Compound	Symmetry	Functional	Remark	Mixing energy relative to Ga2S2Te and Ga2S2Se in the R-3m structure [meV per atom]
Ga6S6Te2Se	C2/m	PET-MAD-S 1.6 (machine-learned potential)	doubtful: it includes the strain energy of another functional's geometry	13.70